{"formula": "a-SiO2 with 4.1 surface OH sites per nm²", "case": "band of the antisymmetric deformation of CH3 bonded to C (mixed with the scissor of CH2 bonded to C and N; 4 modes per cell) at the reacting site after the step O-H* + O-Hf(NEtMe)3* → (O)2Hf(NEtMe)2* + HNEtMe (earlier: Hf(NEtMe)4 binds at O-H and loses NEtMe as HNEtMe), 1.5 nm² surface cell", "xc": "r2SCAN+rVV10", "remark": "one small patch, and a learned potential made the glass; the product may have lower forms", "share of the named motion in the band [%]": 68}